Calculated properties

Calculations on interstitial H near the interface of amorphous HfO2 on amorphous SiO2 (4.0 Å into the amorphous HfO2 from interface 1, bonded to 1 O at charge +2, bonded to 3 Hf at charge -1) with TASK (remark: one site in one model; the H stays a proton, with its electrons on the stack's own atoms; its depth differs with its charge; the same calculation in HSE06 missed its lab check) yield an effective correlation energy U for defect charge q = 0 of -3.61 eV. Calculations on Zn_Hf near the a-HfO$_2$/a-In$_3$GaZn$_2$O$_8$ interface (distance to interface 1 = 0.1 Å, in a-In$_3$GaZn$_2$O$_8$, O coordination number 6) with HISS (remark: one site in one model; involves a charge at which the stack's own anions bond to each other; the same calculation in HSE06 missed its lab check) yield an effective correlation energy U for defect charge q = -1 of -0.95 eV. Calculations on interstitial H near the interface of SiO2 on Si(001) (2.7 Å into the amorphous SiO2 from interface 1, bonded to 1 O at charge +1, bonded to 1 Si at charge -1) with hybrid DFT (HSE06) (remark: one site in one model; its depth differs with its charge; this method missed its lab check) yield an effective correlation energy U for defect charge q = 0 of -0.96 eV. Calculations on a near-interface Ga vacancy, Al$_2$O$_3$ on As-terminated (001) In$_{0.5}$Ga$_{0.5}$As (interface 1 (Al$_2$O$_3$ on the upper As-terminated (001) face of In$_{0.5}$Ga$_{0.5}$As), 2.4 Å into In$_{0.5}$Ga$_{0.5}$As, bonded to 4 As) with hybrid DFT (HSE06) (remark: one site in one model; the defect moves or rebonds away from this site; includes a wider rearrangement of the stack; not converged with the cell's size; a lower state of another sort isn't counted; this method missed its lab check) yield an effective correlation energy U for defect charge q = 0 of -1.40 eV. With hybrid DFT (HSE06), we obtain for Si on Hf's site near the interface of amorphous HfO2 on amorphous InGaZn4O7 (2.5 Å into the amorphous HfO2 from interface 1, at a site bonded to 7 O) (remark: one site in one model; includes a wider rearrangement of the stack; involves a charge at which the stack's own anions bond to each other; not converged with the cell's size; this method missed its lab check) an effective correlation energy U for defect charge q = +1 of -0.53 eV. Calculations on interstitial H near the Si$_3$N$_4$/Si(001) interface (depth of 1.5 Å in amorphous Si$_3$N$_4$ from interface 2, 1 N neighbor(s) in charge state +1, 1 Si neighbor(s) in charge state -1) with DFT (r2SCAN) (remark: one site in one model; the H stays a proton, with its electrons on the stack's own atoms; its depth differs with its charge; the same calculation in HSE06 missed its lab check) yield an effective correlation energy U for defect charge q = 0 of -1.14 eV. Calculations on interstitial H near the interface of nitrided SiO2 on 4H-SiC(11-20) (4.9 Å into the amorphous SiO2 from interface 2, bonded to 1 O at charge +1, bonded to 1 Si at charge -1) with TASK (remark: one site in one model; its depth differs with its charge; the same calculation in HSE06 missed its lab check) yield an effective correlation energy U for defect charge q = 0 of -0.77 eV. Calculations on an As vacancy near the interface of HfO2 on Ga-terminated GaAs(001) (7.6 Å into the GaAs from interface 1, the upper cation-terminated (001) face of GaAs against HfO2, at a site bonded to 4 Ga) with DFT (r2SCAN) (remark: one site in one model; includes a wider rearrangement of the stack; the same calculation in HSE06 missed its lab check) yield an effective correlation energy U for defect charge q = -1 of 0.70 eV. Calculations on an O vacancy near the interface of SiO$_2$ on strain-relaxed Si$_{0.25}$Ge$_{0.75}$(001) (distance to interface 1 = 3.1 Å, in a-SiO$_2$, Si coordination number 2) with DFT (r2SCAN) (remark: one site in one model; not converged with the cell's size; the same calculation in HSE06 missed its lab check) yield an effective correlation energy U for defect charge q = +1 of -1.80 eV. With TASK, we obtain for a single aluminum vacancy near the interface of fully strained Al$_{0.5}$Ga$_{0.5}$N on (0001)-oriented GaN (Ga-polar (0001) GaN/Al$_{0.5}$Ga$_{0.5}$N interface 1, 1.6 Å into the Al$_{0.5}$Ga$_{0.5}$N, site with 4 N bonds) (remark: one site in one model; a broken-symmetry spin state; the same calculation in HSE06 missed its lab check) an effective correlation energy U for defect charge q = 0 of 0.83 eV. Calculations on a Ga vacancy near the SiO$_2$ interface on both polar faces of GaN (interface 1: Ga-polar GaN(0001) against SiO$_2$, site 5.9 Å into GaN with 4 N neighbours) with DFT (r2SCAN) (remark: one site in one model; the defect moves or rebonds away from this site; not converged with the cell's size; an unsure charge correction; a broken-symmetry spin state; the same calculation in HSE06 missed its lab check) yield an effective correlation energy U for defect charge q = +2 of -0.25 eV. Calculations on an In vacancy near the interface of pseudomorphic In0.5Ga0.5As on InP(001) (8.1 Å into the In0.5Ga0.5As from interface 1, at a site bonded to 4 As) with TASK (remark: one site in one model; the defect moves or rebonds away from this site; not converged with the cell's size; the same calculation in HSE06 missed its lab check) yield an effective correlation energy U for defect charge q = +2 of -0.47 eV, an effective correlation energy U for defect charge q = +1 of 1.07 eV and an effective correlation energy U for defect charge q = 0 of -0.88 eV. Calculations on an interstitial O atom near the interface of Al$_2$O$_3$ with Al$_{0.25}$Ga$_{0.75}$N(0001) (0.9 Å into the amorphous Al2O3 from interface 1, the Ga face, (0001), of Al0.25Ga0.75N against Al2O3, bonded to 3 Al at charge +1, bonded to 3 Al at charge -2) with hybrid DFT (HSE06) (remark: one site in one model; the defect moves or rebonds away from this site; its depth differs with its charge; this method missed its lab check) yield an effective correlation energy U for defect charge q = 0 of 1.63 eV. Calculations on an O vacancy near the interface of amorphous La2O3 on amorphous HfO2 (5.2 Å into the amorphous HfO2 from interface 2, at a site bonded to 3 Hf) with DFT (r2SCAN) (remark: one site in one model; includes a wider rearrangement of the stack; not converged with the cell's size; a lower structure may be missing; the same calculation in HSE06 missed its lab check) yield an effective correlation energy U for defect charge q = +1 of -0.35 eV. Calculations on interstitial O near the interface of Al2O3 on 4H-SiC(0001) (5.0 Å into the 4H-SiC from interface 2, the C face, (000-1), of 4H-SiC against Al2O3, bonded to 1 C + 2 Si at charge +2, bonded to 3 Si at charge -2) with HISS (remark: one site in one model; the same calculation in HSE06 missed its lab check) yield an effective correlation energy U for defect charge q = +1 of 0.66 eV. With HSE06 (relaxed in HSE06), we obtain for N on O's site in amorphous In-Ga-Zn oxide (In:Ga:Zn = 2:3:1) (at an O site originally bonded to Ga at 1.81 Å, Ga at 1.87 Å, In at 2.25 Å) (remark: a learned potential made the glass; not checked against measurements, and a related check on crystals missed; one site in one model) a correlation energy U including structural relaxation of -0.78 eV. Calculations on a Ga vacancy near the Si$_3$N$_4$ interface on both polar faces of Al$_{0.25}$Ga$_{0.75}$N (interface 2: N-polar Al$_{0.25}$Ga$_{0.75}$N(000$\bar{1}$) against Si$_3$N$_4$, site 3.9 Å into Al$_{0.25}$Ga$_{0.75}$N with 4 N neighbours) with DFT (r2SCAN) (remark: one site in one model; a nearby site is lower; a lower state of another sort isn't counted; the defect moves or rebonds away from this site; not converged with the cell's size; the same calculation in HSE06 missed its lab check) yield an effective correlation energy U for defect charge q = -2 of 0.64 eV. Calculations on V_O near the a-La$_2$O$_3$/a-SiO$_2$ interface (distance to interface 1 = 3.3 Å, in a-SiO$_2$, Si coordination number 2) with TASK (remark: one site in one model; not converged with the cell's size; the same calculation in HSE06 missed its lab check) yield an effective correlation energy U for defect charge q = -1 of -0.48 eV. With HISS, we obtain for interstitial H near the interface of amorphous HfO2 on amorphous Al2O3 (1.1 Å into the amorphous Al2O3 from interface 1, bonded to 1 O at charge +1, bonded to 1 Al + 1 Hf at charge -1) (remark: one site in one model; its depth differs with its charge; the same calculation in HSE06 missed its lab check) an effective correlation energy U for defect charge q = 0 of -3.56 eV. With HISS, we obtain for Al substituting for Si near the SiO$_2$/Al$_{0.25}$Ga$_{0.75}$N interfaces on both polar faces (within amorphous SiO$_2$, 5.9 Å from interface 1 (Al$_{0.25}$Ga$_{0.75}$N (0001), metal face, against SiO$_2$), 4 O neighbours at the site) (remark: one site in one model; involves a charge at which the stack's own anions bond to each other; the same calculation in HSE06 missed its lab check) an effective correlation energy U for defect charge q = 0 of 0.38 eV.